Calculated properties

Task: estimate the GGA-PBEsol result for AgPt<sub>5</sub> (Cmmm, #65).
Answer: elastic Debye temperature 264.9 K

Task: estimate the MACE-MPA-0 (machine-learned potential) result for Ca3MgTi4O12 (Pm).
Answer: elastic Debye temperature 648.6 K

Task: estimate the PET-MAD-S 1.6 (machine-learned potential) result for Y2TeSe2 (C2/m).
Answer: elastic Debye temperature 245.6 K

Q: What does PET-OMat-S (machine-learned potential) give for Nb3Ir5 (Amm2)?
A: The elastic Debye temperature is 353.5 K.

Task: estimate the GGA-PBEsol result for CsKNa2Te2 (P-3m1).
Answer: elastic Debye temperature 171.3 K

Q: What does GGA-PBEsol give for KNaBeGeCl6 (R3)?
A: The elastic Debye temperature is 158.7 K.

Q: What does GGA-PBEsol give for CrMn<sub>2</sub>CGe (I4/mcm, #140) (remark: doubtful)?
A: The elastic Debye temperature is 581.5 K.

Task: estimate the GGA-PBEsol result for VMoO5 (Cm).
Answer: elastic Debye temperature 512.4 K

Task: estimate the r²SCAN result for TiHfFeLiO<sub>6</sub> (R3, #146).
Answer: elastic Debye temperature 495.2 K

Task: estimate the PET-OMat-S (machine-learned potential) result for In<sub>2</sub>Ag<sub>2</sub>SSe<sub>3</sub> (C2, #5).
Answer: elastic Debye temperature 184.1 K

Q: What does PET-OMat-S (machine-learned potential) give for Lu2PdCu (Pmc21)?
A: The elastic Debye temperature is 209.3 K.

Q: What does r²SCAN give for Co<sub>2</sub>Mn<sub>5</sub> (C2/c, #15)?
A: The elastic Debye temperature is 643.0 K.